Task: estimate the PBE0-D3(BJ)//ωB97X-D3(BJ) result for the gas-phase dissociative ionization e⁻ + HfCl3(OSiMe3) → HfCl3⁺ + OSiMe3 + 2 e⁻ (remark: not checked against measurements).
Answer: thermochemical onset at 0 K 13.79 eV

Q: What does ωB97M-V//ωB97X-D3(BJ) give for the dissociative attachment process e + OsI4 → I + OsI3⁻ in the gas phase (remark: not checked against measurements; unsure, as CCSD(T) disagrees)?
A: The thermochemical onset at 0 K is -1.50 eV.

Q: What does B2GP-PLYP-D3(BJ)//ωB97X-D3(BJ) give for the gas-phase dissociative ionization e⁻ + LaEtCl2 → LaEtCl⁺ + Cl + 2 e⁻ (remark: not checked against measurements)?
A: The thermochemical onset at 0 K is 10.66 eV.

Q: What does ωB97M-V//ωB97X-D3(BJ) give for the gas-phase dissociative electron attachment e⁻ + BiOF → BiO + F⁻ (remark: not checked against measurements)?
A: The thermochemical onset at 0 K is 0.57 eV.

Task: estimate the r²SCAN-D4//ωB97X-D3(BJ) result for the gas-phase dissociative electron attachment e⁻ + B(vinyl)2 → B(vinyl) + C2H3⁻ (remark: not checked against measurements).
Answer: thermochemical onset at 0 K 4.03 eV

Q: What does PBE0-D3(BJ)//ωB97X-D3(BJ) give for the gas-phase dissociative ionization e⁻ + TeH(NEtMe) → Te(NEtMe)⁺ + H + 2 e⁻ (remark: not checked against measurements; a ground state's spin is unsure)?
A: The thermochemical onset at 0 K is 9.78 eV.

Task: estimate the PBE0-D3(BJ)//ωB97X-D3(BJ) result for the gas-phase ion-pair formation e⁻ + AlCl2(NHMe) → AlCl(NHMe)⁺ + Cl⁻ + e⁻ (remark: not checked against measurements).
Answer: thermochemical onset at 0 K 8.72 eV

Task: estimate the B2GP-PLYP-D3(BJ)//ωB97X-D3(BJ) result for the gas-phase dissociative ionization e⁻ + Sn(tBu)(NMe2)2 → Sn(NMe2)2⁺ + tBu + 2 e⁻ (remark: not checked against measurements).
Answer: thermochemical onset at 0 K 7.60 eV

Task: estimate the CCSD(T)//ωB97X-D3(BJ) result for the gas-phase dissociative electron attachment e⁻ + Si(nPr) → Si⁻ + nPr (remark: not checked against measurements).
Answer: thermochemical onset at 0 K 1.41 eV

Q: What does B2GP-PLYP-D3(BJ)//ωB97X-D3(BJ) give for the gas-phase dissociative ionization e⁻ + Ti(OH) → Ti + OH⁺ + 2 e⁻ (remark: not checked against measurements; a ground state's spin is unsure)?
A: The thermochemical onset at 0 K is 17.28 eV.

Q: What does CCSD(T)//ωB97X-D3(BJ) give for the gas-phase dissociative ionization e⁻ + ZnCl(NMe2) → ZnCl⁺ + NMe2 + 2 e⁻ (remark: not checked against measurements)?
A: The thermochemical onset at 0 K is 11.95 eV.

Q: What does ωB97M-V//ωB97X-D3(BJ) give for the gas-phase dissociative electron attachment e⁻ + SeCl(NEtMe) → Se(NEtMe) + Cl⁻ (remark: not checked against measurements)?
A: The thermochemical onset at 0 K is -1.03 eV.

Task: estimate the ωB97M-V//ωB97X-D3(BJ) result for ion-pair production in the gas phase (e + TeF6 → TeF5⁺ + F⁻ + e) (remark: not checked against measurements).
Answer: thermochemical onset at 0 K 11.59 eV

Task: estimate the r²SCAN-D4//ωB97X-D3(BJ) result for the gas-phase ion-pair formation e⁻ + AlF3(NCMe) → AlF2(NCMe)⁺ + F⁻ + e⁻ (NCMe: acetonitrile) (remark: not checked against measurements).
Answer: thermochemical onset at 0 K 9.62 eV

Q: What does PBE0-D3(BJ)//ωB97X-D3(BJ) give for the gas-phase dissociative electron attachment e⁻ + CuCl(PMe3) → Cu(PMe3) + Cl⁻ (remark: not checked against measurements)?
A: The thermochemical onset at 0 K is 1.57 eV.

Q: What does ωB97M-V//ωB97X-D3(BJ) give for the gas-phase dissociative ionization e⁻ + Zr(SiH3)(OMe)3 → Zr(OMe)3 + SiH3⁺ + 2 e⁻ (remark: not checked against measurements)?
A: The thermochemical onset at 0 K is 10.66 eV.

Q: What does B2GP-PLYP-D3(BJ)//ωB97X-D3(BJ) give for the gas-phase dissociative ionization e⁻ + MoBr2(CO)4 → MoBr(CO)4 + Br⁺ + 2 e⁻ (remark: not checked against measurements)?
A: The thermochemical onset at 0 K is 14.15 eV.

Task: estimate the ωB97M-V//ωB97X-D3(BJ) result for the dissociative attachment process e + RuOF2 → F + RuOF⁻ in the gas phase (remark: not checked against measurements; a ground state's spin is unsure).
Answer: thermochemical onset at 0 K 2.20 eV

Q: What does ωB97M-V//ωB97X-D3(BJ) give for ion-pair production in the gas phase (e + SnH3(SiH3) → SnH2(SiH3)⁺ + H⁻ + e) (remark: not checked against measurements)?
A: The thermochemical onset at 0 K is 9.51 eV.

Task: estimate the B2GP-PLYP-D3(BJ)//ωB97X-D3(BJ) result for ion-pair production in the gas phase (e + CH2FI → CHFI⁺ + H⁻ + e) (remark: not checked against measurements).
Answer: thermochemical onset at 0 K 11.68 eV

Q: What does PBE0-D3(BJ)//ωB97X-D3(BJ) give for the gas-phase dissociative ionization e⁻ + AcOMe → OAc⁺ (rearranged) + CH3 + 2 e⁻ (parent molecule: methyl acetate)?
A: The thermochemical onset at 0 K is 11.41 eV.

Q: What does B2GP-PLYP-D3(BJ)//ωB97X-D3(BJ) give for TiCl4⁻ formation through loss of neutral CO in DEA to gaseous TiCl4(CO) (remark: not checked against measurements)?
A: The thermochemical onset at 0 K is -2.62 eV.

Task: estimate the ωB97M-V//ωB97X-D3(BJ) result for the gas-phase dissociative electron attachment e⁻ + CH2FCH=CH2 → CH2FCCH2⁻ (as loosely held pieces) + H (parent molecule: 3-fluoropropene) (remark: not checked against measurements).
Answer: thermochemical onset at 0 K 2.48 eV

Q: What does CCSD(T)//ωB97X-D3(BJ) give for dissociative electron capture by gaseous CoOI to give CoO + I⁻ (remark: not checked against measurements)?
A: The thermochemical onset at 0 K is -0.18 eV.